First-principles data

We ran PBEsol on HSE06 bands with spin–orbit coupling on Al2InNP2 in #119 and found that its hole mobility perpendicular to the c axis at 300 K is 140.8 cm²/(V s), its mobility of holes in the c direction at 300 K is 67.46 cm²/(V s), its hole mobility parallel to the applied stress at 300 K is 67.46 cm²/(V s) and its mean hole mobility transverse to the applied stress at 300 K is 140.8 cm²/(V s).

When AlAsGaSb in #156 is calculated with PBEsol on HSE06 bands with spin–orbit coupling, the hole mobility perpendicular to the c axis at 300 K is 1824 cm²/(V s), the mobility of holes in the c direction at 300 K is 310.6 cm²/(V s), the hole mobility at 300 K averaged over directions in the strained plane is 1824 cm²/(V s) and the mobility of holes along the normal to the strained plane at T = 300 K is 310.6 cm²/(V s).

We ran PBEsol on HSE06 bands with spin–orbit coupling on magnesium germanium nitride (MgGeN2) in #166 and found that its hole mobility perpendicular to the c axis at 300 K is 100.2 cm²/(V s), its mobility of holes in the c direction at 300 K is 19.56 cm²/(V s), its hole mobility at 300 K averaged over directions in the strained plane is 59.88 cm²/(V s) and its mobility of holes along the normal to the strained plane at T = 300 K is 100.2 cm²/(V s).

We ran PBEsol on HSE06 bands with spin–orbit coupling on N2OZr2 in #139 and found that its hole mobility perpendicular to the c axis at 300 K is 107.7 cm²/(V s), its mobility of holes in the c direction at 300 K is 0.784 cm²/(V s), its hole mobility at 300 K averaged over directions in the strained plane is 107.7 cm²/(V s) and its mobility of holes along the normal to the strained plane at T = 300 K is 0.784 cm²/(V s).